GFN1-xTB (tight binding) gives Ga$_2$AlAs$_3$ (Imm2) (+2% biaxial strain parallel to (001)) a volume of 23.6 Å³/atom.
DFT-LDA predicts that Lu$_2$GaScO$_6$ (P$\bar{6}$m2) has a density of 7.672 g/cm³, a mean distance to the nearest neighbour of 2.012 Å, a lattice constant a of 3.447 Å, a lattice constant c of 11.79 Å and a mean distance from the Sc site to its 5 nearest neighbours of 2.014 Å.
PET-MAD-S 1.6 (machine-learned potential) gives InGaAlP$_3$ (P3m1) a bulk modulus of 75 GPa.
PBE+D3 predicts that In$_3$AlN$_4$ (Pm) ((100)-plane biaxial strain: +1.5%, cell clamped out of plane) has a mean electron mass of 0.07 m_e.
MACE-MPA-0 (machine-learned potential) gives delta-molybdenum mononitride (P6$_3$mc) (under uniaxial strain of +1% in the [0001] direction) (remark: doubtful) an energy relative to the unstrained cell of 1.988 meV/atom and a uniaxial stress, positive in tension of 6.692 GPa.
PBE+D3(BJ) predicts that WMoSSe$_3$ (Pmn2$_1$) (+1% biaxial strain parallel to (010)) has a mean electron mass of 0.69 m_e.
DFT (PBE) gives V$_9$Fe$_3$Ga$_4$ (Pm) a volume of 12.9 Å³/atom.
DFT (PBE) gives CsCl-type cobalt monosilicide (Pm$\bar{3}$m) (remark: doubtful) an energy of formation of -0.41 eV/atom. Experimentally, CoSi (P213) has a formation enthalpy of -0.52 eV/atom (298 K).
PET-MAD-S 1.6 (machine-learned potential) gives GaAlAsSb (P3m1) a volume of 26.2 Å³/atom.
MACE-MPA-0 (machine-learned potential) gives Fe$_3$CoPt$_3$Ni$_5$ (Pmmm) a volume of 12.5 Å³/atom.
revPBE predicts that SnZnO$_2$ (P3m1) has a volume of 16.2 Å³/atom.
MACE-MPA-0 (machine-learned potential) predicts that MnFe$_6$Ni (P4/mmm) has an elastic constant C44 of 129.3 GPa.